DFT results

1. rearranged form of fluorinated monoclinic HfO2(-111), with F, then modified (O replaced by 2 F: 1.5 per nm²), recoil ejection of HfF5 from the surface, kick along the outward normal to the group HfF5 as a whole with ligands that it shared with its neighbours, which has 2 Hf-O, 1 Hf-F and 5 F-Hf bonds to the surface and whose Hf lies 3.77 Å below the highest atom, 1.31 nm² cell at 0 K, one trajectory after a recoil of 13.84 eV, the departing fragment being the kicked atoms with any ligands that hung on them, less any that have broken away: r2SCAN molecular dynamics (remark: may be off, as the trajectory didn't conserve energy well) restoring force acting on the outgoing fragment, t = 166.11 fs 0.35 eV/Å, restoring force acting on the outgoing fragment, t = 195.79 fs 0.94 eV/Å, restoring force acting on the outgoing fragment, t = 231.21 fs 2.15 eV/Å, restoring force acting on the outgoing fragment, t = 278.42 fs 0.25 eV/Å, restoring force acting on the outgoing fragment, t = 327.51 fs -1.80 eV/Å